formula  symmetry  system  method  remark  maximum zone-center phonon frequency (no LO-TO splitting) [1/cm]
Cs2NaVClF5  I4mm  -  PET-OMat-S+D3(BJ) (machine-learned potential)  without LO-TO splitting  472
triclinic C$_{6}$H$_{16}$Al$_{2}$Cl$_{4}$N$_{2}$  P$\bar{1}$, No. 2  under 1 GPa  rVV10  without LO-TO splitting  3057